We ran PBE+D3(BJ) on Ge$_2$SnN$_4$ (Pm) and found that its effective mass of electrons is 0.19 mₑ.

When the (010) surface of NbSb2 (C2/m) (7.2 Å film) is calculated with DFT-PBEsol, the calculated E$_g$ is 0.00 eV.

When a neutral Ta interstitial in beta-Ta$_2$N (in the nitrogen-rich limit, using a cell of 27 atoms) is calculated with DFT-PBE, the ΔE$_f$ is 11.24 eV.

We ran DFT-PBEsol on the (0 0 1) facet of W$_2$MoSi$_6$ (C222) (13.2 Å thick layer) and found that its average nearest-neighbor distance is 2.501 Å, its distance between the top and bottom atomic planes of the slab is 11.09 Å and its minimum nearest-neighbour distance is 2.431 Å.

We ran DFT-r2SCAN on a substitutional Ag impurity at the Ni site in NiB (Cmcm) (1 out of 12) and found that its substitution energy is 3.28 eV.

Measurements on bulk Sn3N4 (γ, spinel, Fd-3m) find a band gap of 1.55 eV. We ran LAK on the (0001) facet of beta-Sn$_3$N$_4$ (P6$_3$/m) (5.2 Å thick layer) (remark: doubtful: the gap is so narrow that the bands may be crossed or inverted) and found that its calculated min. direct gap is 0.229 eV.

When Ba$_4$TeS$_3$ (Pm$\bar{3}$m) is calculated with DFT-PBEsol, the hole conductivity effective mass (directional harmonic mean) is 0.416 mₑ, the maximum phonon frequency at Γ (simulation cell) is 153.0 cm⁻¹ and the energy of mixing ΔE$_{mix}$ (reference states: BaS and BaTe, both in space group Fm$\bar{3}$m) is 74.66 meV atom⁻¹.

In the lab, Ru (hexagonal close packed, P63/mmc) shows a work function of 4.71 eV. When the (110) surface of Ru (Fm-3m) (8.1 Å film) is calculated with DFT-PBE, the vacuum work function is 4.29 eV.